Calculated properties

According to Boltzmann equation in r²SCAN+rVV10, the yttrium copper telluride YCuTe$_{2}$ (P2/m) has a share of the lattice thermal conductivity that is tunnelling between modes at 300 K by the Boltzmann equation in r2SCAN of 7.87 %, a ratio of the best direction's lattice thermal conductivity to the worst's at 300 K by the Boltzmann equation in r2SCAN of 2.03, a lattice thermal conductivity in its worst direction at 300 K by the Boltzmann equation in r2SCAN of 1.41 W/(m K), a mean width of the phonons, as a share of their frequency, at 300 K by the Boltzmann equation in r2SCAN of 3.12 % and a mean lattice thermal conductivity in r2SCAN with dispersion forces at 300 K of 2.1 W/(m K).

At the Boltzmann equation in r²SCAN level, CdPo (F-43m) shows a share of the lattice thermal conductivity that is tunnelling between modes at 300 K by the Boltzmann equation in r2SCAN of 2.00 % and a mean width of the phonons, as a share of their frequency, at 300 K by the Boltzmann equation in r2SCAN of 2.70 %.

At the Boltzmann equation in r²SCAN level, ZnBeSi$_{2}$N$_{4}$ (I$\bar{4}$) shows a share of the lattice thermal conductivity that is tunnelling between modes at 300 K by the Boltzmann equation in r2SCAN of 0.23 %, a ratio of the best direction's lattice thermal conductivity to the worst's at 300 K by the Boltzmann equation in r2SCAN of 1.25, a lattice thermal conductivity in its worst direction at 300 K by the Boltzmann equation in r2SCAN of 48.90 W/(m K), a mean width of the phonons, as a share of their frequency, at 300 K by the Boltzmann equation in r2SCAN of 0.35 % and a mean lattice thermal conductivity in r2SCAN at 300 K of 53.0 W/(m K).

According to Boltzmann equation in r²SCAN, hexagonal InGaO$_{3}$ has a share of the lattice thermal conductivity that is tunnelling between modes at 300 K by the Boltzmann equation in r2SCAN of 1.00 %, a ratio of the best direction's lattice thermal conductivity to the worst's at 300 K by the Boltzmann equation in r2SCAN of 1.09, a lattice thermal conductivity in its worst direction at 300 K by the Boltzmann equation in r2SCAN of 21.97 W/(m K), a mean width of the phonons, as a share of their frequency, at 300 K by the Boltzmann equation in r2SCAN of 1.60 %, a mean lattice thermal conductivity at 300 K by the Boltzmann equation in r2SCAN of 23.32 W/(m K) and a mean lattice thermal conductivity in r2SCAN at 300 K in grains of 20 nm of 6.81 W/(m K).

According to Boltzmann equation in r²SCAN, Sr6HfO8 (Fm-3m) has a share of the lattice thermal conductivity that is tunnelling between modes at 300 K by the Boltzmann equation in r2SCAN of 6.77 %, a ratio of the best direction's lattice thermal conductivity to the worst's at 300 K by the Boltzmann equation in r2SCAN of 1.00, a lattice thermal conductivity in r2SCAN at 300 K in the worst direction of 4.84 W/(m K), a mean width of the phonons, as a share of their frequency, at 300 K by the Boltzmann equation in r2SCAN of 2.77 % and a mean lattice thermal conductivity at 300 K by the Boltzmann equation in r2SCAN of 4.84 W/(m K).

According to Boltzmann equation in r²SCAN+rVV10, chalcopyrite BeSnAs$_{2}$ has a share of the lattice thermal conductivity that is tunnelling between modes at 300 K by the Boltzmann equation in r2SCAN of 0.43 %, a ratio of the best direction's lattice thermal conductivity to the worst's at 300 K by the Boltzmann equation in r2SCAN of 1.16, a lattice thermal conductivity in its worst direction at 300 K by the Boltzmann equation in r2SCAN of 22.78 W/(m K), a mean width of the phonons, as a share of their frequency, at 300 K by the Boltzmann equation in r2SCAN of 0.28 % and a mean lattice thermal conductivity in r2SCAN with dispersion forces at 300 K of 25.15 W/(m K).

According to Boltzmann equation in r²SCAN, the scandium aluminum nitride ScAl$_{3}$N$_{4}$ (Cm) has a share of the lattice thermal conductivity that is tunnelling between modes at 300 K by the Boltzmann equation in r2SCAN of 0.00 %, a ratio of the best direction's lattice thermal conductivity to the worst's at 300 K by the Boltzmann equation in r2SCAN of 1.53, a lattice thermal conductivity in its worst direction at 300 K by the Boltzmann equation in r2SCAN of 70.07 W/(m K), a mean width of the phonons, as a share of their frequency, at 300 K by the Boltzmann equation in r2SCAN of 0.30 %, a mean lattice thermal conductivity at 300 K by the Boltzmann equation in r2SCAN of 84.59 W/(m K) and a mean lattice thermal conductivity in r2SCAN at 300 K in grains of 20 nm of 17.5 W/(m K).

At the Boltzmann equation in r²SCAN level, Ag2ZnSiTe4 (I-4) shows a share of the lattice thermal conductivity that is tunnelling between modes at 300 K by the Boltzmann equation in r2SCAN of 6.85 %, a ratio of the best direction's lattice thermal conductivity to the worst's at 300 K by the Boltzmann equation in r2SCAN of 1.06, a lattice thermal conductivity in its worst direction at 300 K by the Boltzmann equation in r2SCAN of 1.21 W/(m K), a mean width of the phonons, as a share of their frequency, at 300 K by the Boltzmann equation in r2SCAN of 3.76 % and a mean lattice thermal conductivity at 300 K by the Boltzmann equation in r2SCAN of 1.26 W/(m K).

According to Boltzmann equation in r²SCAN, Sr3Sc4O9 (R3) has a share of the lattice thermal conductivity that is tunnelling between modes at 300 K by the Boltzmann equation in r2SCAN of 30.02 %, a ratio of the lattice thermal conductivity in r2SCAN at 300 K in the best direction to that in the worst of 1.24, a lattice thermal conductivity in r2SCAN at 300 K in the worst direction of 2.05 W/(m K), a mean width of the phonons, as a share of their frequency, in r2SCAN at 300 K of 3.8 % and a mean lattice thermal conductivity at 300 K by the Boltzmann equation in r2SCAN of 2.21 W/(m K).

At the Boltzmann equation in r²SCAN level, calcium ferrate(VI) (I4$_{1}$/a) shows a share of the lattice thermal conductivity that is tunnelling between modes at 300 K by the Boltzmann equation in r2SCAN of 13.39 % and a mean width of the phonons, as a share of their frequency, in r2SCAN at 300 K of 2.8 %.

At the Boltzmann equation in r²SCAN level, Lu2Sn2O7 (Fd-3m) shows a share of the lattice thermal conductivity that is tunnelling between modes at 300 K by the Boltzmann equation in r2SCAN of 24.00 %, a ratio of the best direction's lattice thermal conductivity to the worst's at 300 K by the Boltzmann equation in r2SCAN of 1.00, a lattice thermal conductivity in its worst direction at 300 K by the Boltzmann equation in r2SCAN of 2.43 W/(m K), a mean width of the phonons, as a share of their frequency, in r2SCAN at 300 K of 5.3 % and a mean lattice thermal conductivity in r2SCAN at 300 K of 2.43 W/(m K).

According to Boltzmann equation in r²SCAN+rVV10, LaI$_{2}$Br (Cmcm) has a share of the lattice thermal conductivity that is tunnelling between modes at 300 K by the Boltzmann equation in r2SCAN of 4.87 %, a ratio of the best direction's lattice thermal conductivity to the worst's at 300 K by the Boltzmann equation in r2SCAN of 4.01, a lattice thermal conductivity in r2SCAN with dispersion forces at 300 K in the worst direction of 0.618 W/(m K), a mean width of the phonons, as a share of their frequency, in r2SCAN with dispersion forces at 300 K of 2.2 % and a mean lattice thermal conductivity at 300 K by the Boltzmann equation in r2SCAN of 1.81 W/(m K).

At the Boltzmann equation in r²SCAN level, the sodium bismuth oxide Na$_{2}$Bi$_{4}$O$_{7}$ (C2/c) shows a share of the lattice thermal conductivity that is tunnelling between modes at 300 K by the Boltzmann equation in r2SCAN of 25.82 %, a ratio of the best direction's lattice thermal conductivity to the worst's at 300 K by the Boltzmann equation in r2SCAN of 1.86, a lattice thermal conductivity in its worst direction at 300 K by the Boltzmann equation in r2SCAN of 0.82 W/(m K), a mean width of the phonons, as a share of their frequency, at 300 K by the Boltzmann equation in r2SCAN of 4.75 % and a mean lattice thermal conductivity in r2SCAN at 300 K of 1.16 W/(m K).

According to Boltzmann equation in r²SCAN, Ac2MnO5 (Pnma) has a share of the lattice thermal conductivity that is tunnelling between modes at 300 K by the Boltzmann equation in r2SCAN of 24.53 % and a mean width of the phonons, as a share of their frequency, in r2SCAN at 300 K of 3.4 %.

According to Boltzmann equation in r²SCAN+rVV10, SnP$_{2}$S$_{6}$ (R3) has a share of the lattice thermal conductivity that is tunnelling between modes at 300 K by the Boltzmann equation in r2SCAN of 1.19 %, a ratio of the best direction's lattice thermal conductivity to the worst's at 300 K by the Boltzmann equation in r2SCAN of 4.98, a lattice thermal conductivity in r2SCAN with dispersion forces at 300 K in the worst direction of 1.52 W/(m K), a mean width of the phonons, as a share of their frequency, in r2SCAN with dispersion forces at 300 K of 1.2 % and a mean lattice thermal conductivity at 300 K by the Boltzmann equation in r2SCAN of 5.55 W/(m K).

According to Boltzmann equation in r²SCAN, Hf$_{2}$N$_{2}$Se (P$\bar{3}$m1) has a share of the lattice thermal conductivity that is tunnelling between modes at 300 K by the Boltzmann equation in r2SCAN of 0.49 %, a ratio of the lattice thermal conductivity in r2SCAN at 300 K in the best direction to that in the worst of 2.44, a lattice thermal conductivity in r2SCAN at 300 K in the worst direction of 7.74 W/(m K), a mean width of the phonons, as a share of their frequency, in r2SCAN at 300 K of 0.7 % and a mean lattice thermal conductivity at 300 K by the Boltzmann equation in r2SCAN of 15.18 W/(m K).